DFT results

triclinic MnCr3P6O24 (P1, No. 1); HSE06; calculated least direct gap: 1.12 eV
CoGaIO6 (P-31c); HSE06; calculated least direct gap: 3.15 eV; calculated band gap with spin-orbit coupling: 3.05 eV
Hf2NiPdSn2 (Pm); HSE06; calculated least direct gap: 0.41 eV; calculated band gap with spin-orbit coupling: 0.29 eV; calculated least direct gap with spin-orbit coupling: 0.41 eV
orthorhombic Mn2ZnF6 (Pnnm, No. 58); r2SCAN+U; calculated least direct gap: 3.62 eV
C6H4ClN3O4 (P21); r2SCAN+rVV10; calculated least direct gap: 2.27 eV
monoclinic Cr2K2GeSe6 (C2/m, No. 12); HSE06; calculated least direct gap: 1.57 eV
Ruddlesden–Popper TiLaLiO4; HSE06; calculated least direct gap: 4.14 eV; calculated band gap with spin-orbit coupling: 4.03 eV
tetragonal AlInBeS4 (I-4, No. 82); HSE06; calculated least direct gap: 3.43 eV; calculated band gap with spin-orbit coupling: 3.43 eV